Simulation summary

Task: estimate the PBE0-D3(BJ)//ωB97X-D3(BJ) result for gaseous CoCp(CO)(N2) (name: carbonyl(cyclopentadienyl)(dinitrogen)cobalt) (remark: not checked against measurements; another form is lower in this method).
Answer: anion vertical detachment energy (the anion is in loosely held pieces) 1.30 eV

Q: What does ωB97M-V//ωB97X-D3(BJ) give for gaseous CoCp(CO)(NCMe) (name: (acetonitrile)(carbonyl)(cyclopentadienyl)cobalt) (remark: not checked against measurements; spin-contaminated)?
A: The anion vertical detachment energy (the anion is in loosely held pieces) is 1.77 eV.